Computed values

rhombohedral Ca2RuZn3 (R-3m, rhombohedral), Li incorporated on the Ca sublattice (Li_Ca), 1/8 substitution by r2SCAN → density of states within about 0.4 eV of the Fermi level 0.413 states/eV per atom
monoclinic Cu2S3Si(010) surface, 5.5 Å thin film by PBEsol → work function 5.43 eV
monoclinic BaCaNi(010) surface (P2_1/m, monoclinic), 6.2 Å thin film by N12 → theoretical band gap 0.00 eV
monoclinic Al4Co3Cu(110) surface (P2/m, monoclinic), 4.6 Å thin film by PBEsol → theoretical band gap 0.00 eV
cubic Al2OSc6(111) surface (Fm-3m, cubic), 5.1 Å thin film by r2SCAN+rVV10 → theoretical band gap 0.00 eV
monoclinic BiS2SbSc4 (C2/c, monoclinic) by PET-OMAD-S (machine-learned potential) → volume 21.4 Å³ per atom
monoclinic Li2Na2NpO5 (Cm, monoclinic) by PBEsol → lattice constant a 10.06 Å, lattice constant b 4.487 Å, lattice constant c 7.124 Å, density 5.415 g/cm³, mean distance to the nearest neighbour 2.069 Å, β of the conventional cell 134.1 °
rhombohedral AlGa4P2Sb3 (R3m, rhombohedral), Cd incorporated on the Ga sublattice (Cd_Ga) (site 3 of 4), 1/16 substitution by r2SCAN+D3(BJ)+SOC (remark: doubtful: it includes the strain energy of another functional's geometry) → substitution energy 0.29 eV
tetragonal Al2Ir2MnNiTi2 (P-4m2, tetragonal) by r2SCAN → density of states within about 0.4 eV of the Fermi level 0.404 states/eV per atom
orthorhombic Br4Cu2KLi(001) surface (I222, orthorhombic), 8.3 Å thin film by HSE12s → ionization potential 6.71 eV
trigonal F6InMoZn (P312, trigonal) by PBEsol → formation energy -2.06 eV per atom
orthorhombic LaO6SrTi2 (Pmn2_1, orthorhombic), neutral La antisite on the Sr site (La_Sr), relative to the pure elements, supercell of 40 atoms by HSE06 (remark: doubtful: it includes the strain energy of another functional's geometry) → formation energy 0.00 eV